{"formula": "Pt8In", "sg": "No. 139", "xc": "r2SCAN", "energy of formation [eV per atom]": -0.19}
{"formula": "MnNbOF5·4H2O", "sg": "No. 4", "case": "(010) facet", "xc": "r²SCAN+U+rVV10", "surface energy [J/m²]": 0.20}
{"formula": "LaZnGa", "sg": "No. 194", "xc": "r2SCAN", "net moment [μB per atom]": 0.00}
{"formula": "In5As3S3", "sg": "No. 8", "xc": "r²SCAN+rVV10", "net moment [μB per atom]": 0.00}
{"formula": "KMnI3", "sg": "No. 62", "xc": "HSE06", "volume [Å³ per atom]": 37.2}
{"formula": "RbNaPbO3", "sg": "No. 63", "case": "(110) facet", "xc": "r2SCAN", "ionization potential [eV]": 4.53}
{"formula": "Al2SnO4", "sg": "Ama2", "xc": "the RPA on a reaction (on r²SCAN's orbitals, with some energies from r²SCAN)", "remark": "from its rivals", "mean voltage with Li down to 1.5 V by the RPA [V]": 2.30}
{"formula": "Sr3Ti2O6", "sg": "No. 139", "case": "(102) facet", "xc": "r2SCAN", "remark": "perhaps lowered by a distortion", "surface energy [J/m²]": 1.06}
{"formula": "LiPtH3", "sg": "No. 63", "xc": "r2SCAN", "net moment [μB per atom]": 0.00}
{"formula": "BaNi4O8", "sg": "No. 166", "xc": "r²SCAN+U", "net moment [μB per atom]": 0.00}
{"formula": "LiCo5S8", "sg": "F-43m", "xc": "r2SCAN", "density [g/cm³]": 4.32, "energy above competing phases [meV/atom]": 25, "cohesive energy [eV/atom]": 4.09, "states at Fermi level [per eV per atom]": 0.37}
{"formula": "Pd7Ag3", "sg": "C2/m", "case": "no spin", "xc": "r2SCAN", "shear modulus [GPa]": 46, "Young's modulus [GPa]": 126}
{"formula": "MgZnSi2As4", "sg": "No. 82", "xc": "r2SCAN", "net moment [μB per atom]": 0.00}
{"formula": "MgBeTe2", "sg": "No. 122", "xc": "G0W0@r²SCAN, before the exciton", "calculated band gap by G0W0, before the exciton [eV]": 3.58}
{"formula": "BaTeS3", "sg": "Pnma", "xc": "r²SCAN+rVV10", "bulk modulus [GPa]": 31}
{"formula": "Mn2Ni", "sg": "No. 139", "xc": "r2SCAN", "energy of formation [eV per atom]": -0.19}
{"formula": "AgVI3", "sg": "No. 148", "xc": "r2SCAN", "density [g/cm³]": 5.35, "energy above competing phases [meV/atom]": 26, "cohesive energy [eV/atom]": 2.88}
{"formula": "Y4ZnSe3", "sg": "I4/mmm", "xc": "the RPA on the bulk modulus (on r²SCAN's orbitals)", "bulk modulus by the RPA [GPa]": 76.5}
{"formula": "K2Fe4O7", "sg": "P-31m", "xc": "r²SCAN+U", "largest atomic moment [μB]": 3.98, "magnetisation [T]": 0.00, "lead of parallel spins over the best other order [meV per magnetic atom]": -269}
{"formula": "LiV4O5F7", "sg": "No. 1", "xc": "the RPA on the spins' coupling (on r²SCAN+U's orbitals)", "remark": "too small to rank the orders", "lead of parallel spins by the RPA [meV per magnetic atom]": -2}
{"formula": "trirutile CuTa2O6", "xc": "r2SCAN", "tensile strain at the peak stress [%]": 21, "ideal tensile strength along c [GPa]": 35.2}
{"formula": "Ti3GeC", "sg": "No. 63", "xc": "r2SCAN", "shear modulus [GPa]": 106, "Young's modulus [GPa]": 262}
{"formula": "half-Heusler HfNiSn", "sg": "F-43m", "xc": "HSE06+D3", "calculated least direct gap [eV]": 1.49, "density [g/cm³]": 10.99, "energy above competing phases [meV/atom]": -147, "expt.": "density = 10.5 g/cm³ (AgAsMg type, powder, X-ray density)"}
{"formula": "TiSnF6", "sg": "No. 225", "xc": "r2SCAN", "shear modulus [GPa]": 15, "Young's modulus [GPa]": 41}